Computed values

When monoclinic ordered In2Se1.5S1.5 [Cm, No. 8] is calculated with r2SCAN+D3(BJ)-ATM, the ΔE_mix vs. Cm In2S3 and Cm In2Se3 is 6.182 meV/atom.
We ran r2SCAN+D3(BJ)-ATM on monoclinic ordered In2Se2.5S0.5 [Cm, No. 8] and found that its ΔE_mix vs. Cm In2S3 and Cm In2Se3 is 4.514 meV/atom.